formula & symmetry & theory & compression modulus [GPa] \\
\hline
Sn2PbZnSeTe3 & Amm2 & DFT-PBEsol & 33 \\